DFT results

ZrTaMn2 in P4/mmm; r²SCAN; mean atoms-in-molecules (AIM) charge on Zr: 1.18 e; mean atoms-in-molecules (AIM) charge on Ta: 0.64 e; mean atoms-in-molecules (AIM) charge on Mn: -0.91 e
Li4MnRhO6 in C2; r²SCAN+U; mean atoms-in-molecules (AIM) charge on Li: 0.90 e; mean atoms-in-molecules (AIM) charge on Mn: 1.98 e; mean atoms-in-molecules (AIM) charge on Rh: 1.57 e; mean atoms-in-molecules (AIM) charge on O: -1.19 e
Ni2Ge3 in Pnma; r²SCAN; mean atoms-in-molecules (AIM) charge on Ni: -0.24 e; mean atoms-in-molecules (AIM) charge on Ge: 0.16 e
Sr2CaPt7Si2 in R-3m; r²SCAN; mean atoms-in-molecules (AIM) charge on Sr: 1.38 e; mean atoms-in-molecules (AIM) charge on Ca: 1.47 e; mean atoms-in-molecules (AIM) charge on Pt: -1.04 e; mean atoms-in-molecules (AIM) charge on Si: 1.52 e
V6Ga5 in P6_3/mmc; r²SCAN; mean atoms-in-molecules (AIM) charge on V: 0.65 e; mean atoms-in-molecules (AIM) charge on Ga: -0.78 e
Rb2KWCl8 in P-1; r²SCAN+U+rVV10; mean atoms-in-molecules (AIM) charge on Rb: 0.87 e; mean atoms-in-molecules (AIM) charge on K: 0.87 e; mean atoms-in-molecules (AIM) charge on W: 2.38 e; mean atoms-in-molecules (AIM) charge on Cl: -0.62 e
RbCr3O8 in C2/m; r²SCAN+U; mean atoms-in-molecules (AIM) charge on Rb: 0.91 e; mean atoms-in-molecules (AIM) charge on Cr: 2.14 e; mean atoms-in-molecules (AIM) charge on O: -0.92 e
LaRhAgGa2 in P4/nmm; r²SCAN; mean atoms-in-molecules (AIM) charge on La: 1.61 e; mean atoms-in-molecules (AIM) charge on Rh: -0.86 e; mean atoms-in-molecules (AIM) charge on Ag: -0.83 e; mean atoms-in-molecules (AIM) charge on Ga: 0.04 e
PtTe2 in P-3m1; r²SCAN+rVV10; mean atoms-in-molecules (AIM) charge on Pt: -0.45 e; mean atoms-in-molecules (AIM) charge on Te: 0.22 e
TlAg3Cl2F6 in C2/m; r²SCAN; mean atoms-in-molecules (AIM) charge on Tl: 1.91 e; mean atoms-in-molecules (AIM) charge on Ag: 1.00 e; mean atoms-in-molecules (AIM) charge on Cl: -0.38 e; mean atoms-in-molecules (AIM) charge on F: -0.69 e
Sr6P3F in Cmc2_1; r²SCAN+rVV10; mean atoms-in-molecules (AIM) charge on Sr: 1.31 e; mean atoms-in-molecules (AIM) charge on P: -2.31 e; mean atoms-in-molecules (AIM) charge on F: -0.95 e
MnNiIr6 in P4/mmm; r²SCAN; mean atoms-in-molecules (AIM) charge on Mn: 1.01 e; mean atoms-in-molecules (AIM) charge on Ni: 0.44 e; mean atoms-in-molecules (AIM) charge on Ir: -0.24 e
Sc4Mg3Ga in P4/mmm; r²SCAN; mean atoms-in-molecules (AIM) charge on Sc: 1.04 e; mean atoms-in-molecules (AIM) charge on Mg: -0.71 e; mean atoms-in-molecules (AIM) charge on Ga: -2.04 e
Yb2Au2Pb in P4/mbm; r²SCAN; mean atoms-in-molecules (AIM) charge on Yb: 1.44 e; mean atoms-in-molecules (AIM) charge on Au: -1.22 e; mean atoms-in-molecules (AIM) charge on Pb: -0.45 e
W3Mo8 in C2/m; r²SCAN; mean atoms-in-molecules (AIM) charge on W: -0.13 e; mean atoms-in-molecules (AIM) charge on Mo: 0.05 e
Sc6MnPd5 in Immm; r²SCAN; mean atoms-in-molecules (AIM) charge on Sc: 1.56 e; mean atoms-in-molecules (AIM) charge on Mn: -0.59 e; mean atoms-in-molecules (AIM) charge on Pd: -1.75 e